Computed values

* clean GaN(10-10) surface, surface Ga atom (bonded to 3 N, and to C of the adsorbate; 0.1 Å above the adsorbate-free surface's top heavy atom; one of 2 alike) beside reacted GaMe3 (split into CH3Ga (on Ga and N) and 2 × CH3 (on Ga)), coverage 1.01 per nm²: r2SCAN+rVV10 (remark: other products may be lower) shortest Ga–N bond length 1.96 angstrom, longest Ga–N bond length 2.02 angstrom, bond length between surface Ga and adsorbate C 1.97 angstrom